Simulation summary

With DD-RSH-CAM, we obtain for Cl at an interstitial site (Cl_i) in YAG (yttrium aluminium garnet) (remark: the guest may have taken a host atom's site) a distance from the Cl atom to its nearest neighbour, Al (charge +1) of 2.26 Å and a distance from the Cl atom to its nearest neighbour, Al (charge 0) of 2.29 Å.